Calculated properties

Crystal, Case, Method, Remark, Result
V_O + 2 H near the a-SiO2/a-InGaZnO4 interface, 5.6 Å into the amorphous SiO2 from interface 1, TASK, one site in one model; one charge is only metastable; the passivant doesn't stay bonded at the defect; the same calculation in HSE06 missed its lab check, transition level above valence band of amorphous InGaZnO4 (+3/+2) -0.20 eV
oxygen vacancy near the a-Al2O3/a-InGaZnO4 interface, 2.5 Å into the amorphous InGaZnO4 from interface 2, TASK, one site in one model; a metastable level in HSE06; the glass itself may hold the carrier; a nearby site is lower; a lower state of another sort isn't counted; the same calculation in HSE06 missed its lab check, transition level above valence band of amorphous InGaZnO4 (+1/0) 0.82 eV
oxygen vacancy near the a-HfO2/a-InGaZnO4 interface, 1.0 Å into the amorphous InGaZnO4 from interface 1, r2SCAN, one site in one model; one charge is only metastable; includes a wider rearrangement of the stack; a lower structure may be missing; the same calculation in HSE06 missed its lab check, transition level above valence band of amorphous InGaZnO4 (+2/+1) 3.45 eV; transition level above valence band of amorphous InGaZnO4 (+2/0) 2.56 eV